Computed values

| compound | symmetry | case | method | remark | result |
|---|---|---|---|---|---|
| baddeleyite-type hafnium oxide | - | strontium–tantalum defect pair (Sr_Hf–Ta_Hf), charge -1, atom: Sr with 7 O at 2.28 to 2.46 Å, part of the defect | HSE06 ΔSCF on r2SCAN geometries | such values missed their lab check, which had only other elements | Sr 3d core-level shift with respect to Sr_Hf in the -2 charge state 0.33 eV |
| tetragonal TiTaN₂ | No. 141 | gallium–vacancy pair moving on the nitrogen sublattice, an ordered alloy | RPBE on r2SCAN geometries | not checked against measurements; activation energies built on it missed their lab check | barrier to migration parallel to the (001) plane 2.51 eV; Em (3D), upper bound 2.52 eV; E_saddle,max (solute hops) − E_min (solute–vacancy pair) 2.42 eV |
| wurtzite GaN with Mg on 12.5% of the cation sites and W on 4.17% of the cation sites | - | stress-free, one quasi-random Ga40Mg6W2N48 cell | r2SCAN+rVV10 | not checked against measurements | basal-plane static dielectric constant at fixed strain 10.35; c-axis static dielectric constant, strain-clamped 12.01 |
| AlH₂F adsorbed on the Al/Ru termination of RuAl(110) | - | - | detailed balance with unit sticking on RPBE//rev-vdW-DF2 | the same calculation in rev-vdW-DF2 missed its lab check on binding energies | log10 of the rate constant for desorption in s⁻¹ at 200 °C -18.1; log10 of the rate constant for desorption in s⁻¹ at 300 °C -12.1; log10 of the rate constant for desorption in s⁻¹ at 400 °C -8.0 |
| amorphous In-Ga oxide (In:Ga = 2:1) | - | O atom (bonded to 3 Ga at 1.83 to 2.22 Å), defect-free, quenched sample 6 | DFT-r2SCAN | such values missed their lab check; a learned potential made the glass | ¹⁷O QCC (C_Q) 5.20 MHz; asymmetry ηQ of the quadrupole coupling tensor 0.31 |
| α-cristobalite SiO₂(101) terminated by 4.9 non-geminal single silanol groups per nm² | - | reaction O-Zr(NMe2)3* + OH → O-Zr(NMe2)2(OH)* + NMe2 (ligand's substitution by a radical; following O-H* + Zr(NMe2)4 → O-Zr(NMe2)3* + HNMe2; the grafted Zr is bonded to one O and one OH of the surface), 1.63 nm² cell | rev-vdW-DF2//r2SCAN+rVV10 | not checked against measurements; the starting surface has a lower form | reaction energy with both reactants and products at infinite separation -1.77 eV |
| otherwise adsorbate-free GaAs(110) surface | - | reaction Al(CH3)2* → AlCH3* + CH3* (decomposition of an adsorbed fragment; the group's CH3 moves to a surface Ga atom that is bonded to its site, and its Al atom bonds to a surface As atom that is two bonds from its site) at two bonded surface atoms (Ga-CH3 and As-Al(CH3)2), 1.35 nm² cell | ωB97M-V//r2SCAN+rVV10 | not checked against measurements; the initial surface has a lower form; the surface rearranged as it relaxed | reaction energy, E(products) − E(reactants) 0.40 eV; best-site reaction energy to the product, among the sites sampled 0.34 eV |
| uncovered (111) face of aluminum | - | band of the bend of CH bonded to two C (mixed with the C-C stretch of CH bonded to two C; bend of CH bonded to two C and Ru; the highest in wavenumber of 6 such; one mode per cell) at the reacting site after the step RuCp2 → Ru(C5H5)* + C5H5*, 1.1 nm² cell | rev-vdW-DF2 | not checked against measurements; the product may have lower forms | integrated IR absorption intensity per cell, polarised along the surface normal 0.0 km/mol |
| Se-doped SnO₂ (P42/mnm, 4.17% of Sn sites substituted, 1.1×10²¹ cm⁻³) | - | periodic array of neutral dopants, at the undoped r2SCAN lattice, no spin-orbit coupling | LAK on r2SCAN geometries | not checked against measurements; one dopant per cell can't show mixed charge states | number of free charge carriers in the host bands per impurity atom 0.00 |
| Hf₀.₅Zr₀.₅O₂:Ti (Pca2₁, Ti on 12.5% of cation sites) | - | (001) film at +2% biaxial strain, one quasi-random Hf14Zr14Ti4O64 cell, uniform polarization reversal with oxygen crossing the cation planes, through Pbcm | r2SCAN+rVV10 | this method missed its lab check; real films switch at far lower fields | intrinsic Ec from the steepest slope of the path (forward) 14.1 MV/cm; intrinsic coercive field for backward switching, from the steepest slope of the energy path 13.9 MV/cm |
| otherwise adsorbate-free AlAs(110) surface | - | reaction Ga(C2H5)2* → GaC2H5* + H* + C2H4(g) (β-hydride elimination; the group's β H atom goes to a surface Al atom that is three or more bonds from its site) at two bonded surface atoms (Al-H and As-Ga(C2H5)2), 1.36 nm² cell | transition-state theory on RPBE//r2SCAN+rVV10 | not checked against measurements | log k (base 10, s⁻¹), 400 °C 3.9; log k (base 10, s⁻¹), 550 °C 5.5; log k (base 10, s⁻¹), 700 °C 6.6 |
| B/Rh(110) (single adatom) | - | - | DFT-PBEsol | the same calculation in r2SCAN+rVV10 missed its lab check on barriers | minimum activation energy for surface diffusion by hopping 0.395 eV; activation energy for surface diffusion by hopping, second-lowest-barrier direction 1.392 eV |
| cubic BAs | F-43m | Mn on B's site, net spin 3 μB at charge +1 and 4 μB at charge 0 | HISS | may be a broken-symmetry spin state; such values missed their lab check | vertical emission energy for recombination of a conduction band electron with the defect in charge state +1 1.99 eV; vertical excitation energy from the VBM to the defect level, initial charge state +1 0.16 eV |
| Ga₂O₃ in the amorphous phase | - | O atom (neighbours Ga at 1.80 Å (which has 4 O), Ga at 1.84 Å (4 O), Ga at 2.10 Å (5 O); 2.5 Å from the defect) at an O vacancy (charge 0; the missing O was bonded to 4 Ga; nearest metals Ga at 1.2 Å, Ga at 1.7 Å, Ga at 2.2 Å, Ga at 2.5 Å and Ga at 3.5 Å) | LAK on r2SCAN geometries | such values missed their lab check; a learned potential made the glass | ¹⁷O QCC (C_Q) -5.47 MHz; asymmetry ηQ of the quadrupole coupling tensor 0.81 |
| cubic yttrium oxide | No. 206 | nitrogen–vacancy defect pair (N_O–V_O), charge +2, spin 1/2, about C1 symmetry, nucleus: O with 4 Y at 2.24 to 2.34 Å, 3.23 Å from the atom with the most spin | DFT-HSE06 | - | Fermi contact hyperfine coupling a_iso of ¹⁷O -1.69 MHz; anisotropic ¹⁷O hyperfine coupling constant b (A∥ = a + 2b) -1.65 MHz; oxygen-17 quadrupole coupling constant (QCC) -0.61 MHz; asymmetry of the EFG tensor 0.79; spin-up minus spin-down electron count in the atom's Voronoi cell 0.009 electrons; integrated p spin density inside the atomic PAW sphere 0.008 electrons |
| reactant adduct in the vapor-phase ligand-exchange step WH₂Br₃ + AlH₃ → WH₃Br₂ + AlH₂Br | - | doublet | PW6B95-D3(BJ)//ωB97X-D3(BJ) | not checked against measurements; strong spin-orbit coupling is left out | relative enthalpy ΔH at 298 K (isolated reactants taken as zero) -127.9 kJ/mol |